Calculated properties

With DFT (r2SCAN), we obtain for CaMgSi2O6 diopside a mass per unit volume of 3.27 g/cm^3, an energy relative to the most stable decomposition products of -16 meV/atom and a crystal binding energy relative to isolated atoms of 6.21 eV atom⁻¹. As measured, CaMgSi2O6 (C2/c) has a density of 3.277 g/cm³ (diopside, 298 K, X-ray diffraction).

With DFT (r2SCAN), we obtain for Sr2LaAgF8 (I4/mmm, no. 139) a mass per unit volume of 4.94 g/cm^3, an energy relative to the most stable decomposition products of 24 meV/atom and a crystal binding energy relative to isolated atoms of 5.23 eV atom⁻¹.

Calculations on antiperovskite Y3InC with DFT (r2SCAN) yield a mass per unit volume of 5.49 g/cm^3, an energy relative to the most stable decomposition products of -109 meV/atom, a crystal binding energy relative to isolated atoms of 5.17 eV atom⁻¹ and a density of states at the Fermi level of 0.07 per eV per atom.

Calculations on Zr2Mo2C3 (C2/m, no. 12) with DFT (r2SCAN) yield a mass per unit volume of 7.40 g/cm^3, an energy relative to the most stable decomposition products of 5 meV/atom, a crystal binding energy relative to isolated atoms of 7.11 eV atom⁻¹ and a density of states at the Fermi level of 0.44 per eV per atom.